DFT results

| compound | symmetry | system | theory | computed minimum direct band gap [eV] |
|---|---|---|---|---|
| MgIn2Se2Te2 | C2 | (001)-plane biaxial strain: -1.2% | GW (G₀W₀@HSE06) | 2.304 |